DFT results

compound; case; functional; remark; result
interstitial hydrogen near the Si(001)/SiO2 interface (model 2); 1.3 Å into Si from interface 1, 2 Si bonds at q = +1, 1 Si bonds at q = -1; HSE06; one site in one model; "net spin moment (charge state -1) 0.00 μB; length of the H atom's shortest bond, to Si (charge state -1) 1.499 Å; intrinsic atomic orbital (IAO) charge of the H atom (charge state -1) -0.14 e"
AlN (0001) slab carrying 0.75 F per top Al plus 6.0 adsorbed HF per nm²; in-plane supercell area: 1.00 nm2; HSE06//r2SCAN+rVV10; "a rebuilt layer, which a real surface needn't reach; the polar slab has an unscreened field"; highest occupied level of the slab's upper half (relative to vacuum) -7.85 eV